Calculations on intermetallic V₂ZnCu (space group P4mm) (constrained to the V₂AuCu lattice) with PBEsol yield a resistivity times mean free path, ρλ (in the basal plane) of 6.009 10⁻¹⁶ Ω m² and a resistivity times mean free path, ρλ (along c) of 18.28 10⁻¹⁶ Ω m².